Task: estimate the optB88-vdW//r2SCAN+rVV10 result for the reaction C4H10N* → C4H9N + H* at a full inhibitor layer of butylamine (bound by BuNH2 → C4H10N* + ½ H2; 2.5 per nm²) on bare (0001) face of ruthenium (lateral cell area: 1.57 nm²) (remark: r2SCAN+rVV10 missed its lab check on layers' densities and losses).
Answer: Ea 0.84 eV, ΔE_rxn (adsorbed products) 0.08 eV, reaction energy ΔE, products fully separated 1.64 eV and desorption energy of the gaseous by-product 1.56 eV

Task: estimate the rev-vdW-DF2//r2SCAN+rVV10 result for the reaction [CHO2]* + HfCl4 → Cl* + [CHO2]HfCl3* at a full inhibitor layer of HCOOH (bound by HCOOH + OH* → CHO2* + H2O; 6.7 per nm²) on amorphous HfO2 film surface with an areal OH density of 6.7/nm² (lateral cell area: 1.19 nm²) (remark: not checked against measurements; in the adsorbed product the ligand only bridges to the surface; one patch of a glass that a learned potential made).
Answer: final-state energy with products adsorbed, relative to reactants at infinite separation -0.92 eV

Task: estimate the transition-state theory on ωB97M-V//r2SCAN+rVV10 result for the reaction O-H* + Ru(PhEt)(Et-chd) → O-Ru(Et-chd)(PhEt·H)* (Ru(PhEt)(Et-chd) = (1-ethyl-1,4-cyclohexadiene)(ethylbenzene)ruthenium) on low-cristobalite SiO2(101) carrying 4.9 single (non-geminal) silanols per nm² (cell footprint 1.63 nm², gas pressure set to 10 Pa) (remark: r2SCAN+rVV10 missed its lab check on sticking probabilities; a lower path may exist; the product can fall back, so it assumes a further step that takes 1 s; with estimated vibrations).
Answer: log10 of net reaction events per site per second at 150 °C, disregarding competing reactions -16.5, log10 of net reaction events per site per second at 250 °C, disregarding competing reactions -14.0, log10 of net reaction events per site per second at 350 °C, disregarding competing reactions -13.8 and log10 of net reaction events per site per second at 450 °C, disregarding competing reactions -14.1

Q: What does optB88-vdW//r2SCAN+rVV10 give for HfCl4 adsorbed on a full inhibitor layer of (3-aminopropyl)triethoxysilane (bound by APTES → SiC7H18NO2* + C2H5O*; 1.3 per nm²), less one molecule per cell, on bare (110) face of tungsten (lateral cell area: 1.48 nm²) (remark: not checked against measurements)?
A: The molecular adsorption energy (negative if bound) is -2.98 eV.

Task: estimate the transition-state theory on optB88-vdW//r2SCAN+rVV10 result for Mo(CO)6 adsorbed on a full inhibitor layer of benzaldehyde (bound by benzaldehyde → benzaldehyde*; 2.2 per nm²), less one molecule per cell, on TiN(100) (clean surface) (cell footprint 1.78 nm², gas pressure set to 10 Pa) (remark: not checked against measurements; its electronic state is in doubt; with estimated vibrations).
Answer: log10(θ) at adsorption-desorption equilibrium for the intact molecule, 250 °C, reactions ignored -4.4

Q: What does transition-state theory on rev-vdW-DF2//r2SCAN+rVV10 give for the reaction [C4H9S]* + Hf(OiPr)4 → OiPr* + [C4H9S]Hf(OiPr)3 (Hf(OiPr)4 = tetraisopropoxohafnium) at a full inhibitor layer of butanethiol (bound by BuSH → C4H9S* + ½ H2; 6.1 per nm²), less one molecule per cell, on bare (111) face of copper (cell footprint 1.48 nm², gas pressure set to 10 Pa) (remark: not checked against measurements; a higher saddle may lie on the way; a surface atom is drawn up, over an unknown barrier; an inhibitor lifts off the surface, over an unknown barrier; from a constrained structure, not a true saddle; the separated products may be too high; the true top may be higher; with estimated vibrations)?
A: The log10 of net reaction events per site per second at 150 °C, disregarding competing reactions is -28.1, the log10 of net reaction events per site per second at 250 °C, disregarding competing reactions is -23.5 and the log10 of net reaction events per site per second at 350 °C, disregarding competing reactions is -20.2.